Q: What does LDA give for a neutral Cd self-interstitial (Cd_i) in Cd2Sn2SSe3 in R3m (supercell of 32 atoms)?
A: The calculated gap between the highest occupied and lowest unoccupied levels is 0.000 eV.